r²SCAN+D3(BJ) run on hexagonal Mg5Zn (11-20) in P-6m2, 7.8 Å thick film finished: work function = 3.56 eV
PBEsol run on BaLaNO in R3m, neutral Ba-on-La antisite, 28-atom cell (remark: doubtful: the moment doesn't fit the electron count, so bands are partly filled on this k-mesh) finished: theoretical largest gap near EF = 0.938 eV, theoretical E_LUMO − E_HOMO = 0.000 eV
PET-OMat-S (machine-learned potential) run on Zr2AgIn in I4/mmm, neutral Zr-on-In antisite, 32-atom cell, from the pure elements finished: defect formation enthalpy ΔHf = 1.15 eV
LAK run on B20 cobalt monosilicide, bismuth replacing cobalt, on 1 of 16 sublattice sites finished: theoretical E_LUMO − E_HOMO = 0.000 eV
TM run on Sc2HfIr3 in P4/mmm, (101) surface, 11.9 Å film finished: density of states N(E) averaged over approximately EF ± 0.2 eV = 0.497 states/eV per atom
SevenNet-0 (machine-learned potential) run on tetragonal RbLiSe in P4/nmm, neutral lithium vacancy, relative to the pure elements, supercell of 24 atoms finished: defect formation enthalpy ΔHf = 2.21 eV
r²SCAN+D3(BJ)+SOC run on orthorhombic ordered Mg0.5Zn0.5Se in Pmc2_1 (remark: doubtful: it includes the strain energy of another functional's geometry) finished: formation energy = -1.12 eV atom⁻¹
LDA run on CsAsH in C2/m, (010) surface, 5.6 Å film finished: theoretical minimum direct energy gap = 0.557 eV